First-principles data

Calculations on O on F's site next to a vacancy of F in CaF2 (space group Fm-3m) (charge +1, C2v symmetry) with r²SCAN yield an interatomic distance d_O–Ca from the defect O, averaged over 2 adjacent Ca atoms of 2.302 Å and a total spin magnetic moment of 1 μ_B.